Computed values

Calculations on FePSe₃ (#148) with vdW-DF-cx (remark: doubtful: it includes the strain energy of another functional's geometry) yield an E_form of -0.07 eV atom⁻¹.